First-principles data

EAM (force field) predicts that μ-Ta6Fe7 (10-11) (film thickness 4.1 Å) has a surface energy per unit area of 2.6 J/m^2.

DFT (r2SCAN) gives the P_{S} defect (site 2 of 2) in CsScS2 in R3m (1 in every 14 substituted) a net μ_spin per cell of 1 Bohr magnetons and a maximum local spin moment of 0.493 Bohr magnetons.

hybrid DFT (HSE06) predicts that AuAlS2 in C2/c has a calculated minimum direct band gap of 2.067 eV.

optB86b-vdW predicts that a (111) film of WMo (about 7 Å thick, with Nb for the outermost W) has a vacuum work function of 3.8 eV.

DFT (LDA) gives ScBi2SbTe6 in Pm (remark: doubtful) an average electron effective mass of 0.27 m_e.

vdW-DF3-opt1 gives a neutral Li interstitial in GaAl7P7As in Cm (32-atom cell, from the pure elements) (remark: doubtful: it includes the strain energy of another functional's geometry) an energy of formation of 0.3 eV.

BEEF-vdW gives the Ag_{Sn} defect in SnZrCl6 in R-3 (1 in every 4 substituted) a substitution energy of 2.6 eV.

GFN1-xTB (tight binding) predicts that InBi4Te7 in P-3m1 has a C44 of 44.89 GPa and a Poisson's ratio (Voigt–Reuss–Hill average) of 0.381.